DFT results

## bare, unpassivated (-111) surface of the monoclinic polymorph of HfO₂, surface Hf atom (bonded to 6 O and H, and to Si of the adsorbate; 0.8 Å below the adsorbate-free surface's top heavy atom) beside reacted Si2H6 (split into SiH3 (on O) and SiH3 (on Hf)), adsorbate coverage of 0.76 per nm²
HSE06 ΔSCF on r²SCAN+rVV10 geometries results
remark: its lab check passed, but had no case like this; other products may be lower; less sure for a transition metal in a compound
core-level Hf 4f7/2 binding-energy shift (relative to the substrate's own line): -0.16 eV